Relaxed structures from a DFT study of the aqueous oxidation of the Si-H bond of Si(SiH3)2(OH)-H (a cluster model of silicon) by H2O2; 3 further explicit waters

They can include metastable forms and fragments. Learned potentials proposed many of the starting structures.

An intermediate (16 H, 6 O and 3 Si atoms, singlet), relaxed in B3LYP-D4 in a continuum of water:
25
pbc="F F F"
O 1.38 -0.071 -1.516
Si -0.075 -0.935 -1.164
Si -0.066 -3.285 -1.267
Si -2.057 0.044 -0.336
H -0.589 -0.774 -2.618
O 1.952 -1.432 0.737
O 0.591 -0.915 0.645
O 1.762 2.363 -0.337
O 0.93 1.247 1.827
O -1.246 2.226 2.889
H 1.542 0.017 -2.467
H -1.343 -3.742 -1.893
H 1.026 -3.784 -2.155
H 0.069 -4.009 0.029
H -3.2 -0.629 -1.019
H -2.325 -0.017 1.13
H -2.119 1.485 -0.719
H 2.387 -0.951 0.002
H 1.638 1.526 -0.856
H 1.15 3.003 -0.731
H 1.241 1.825 1.046
H 0.718 0.309 1.365
H 0.078 1.638 2.208
H -2.02 1.722 2.587
H -1.425 3.14 2.614
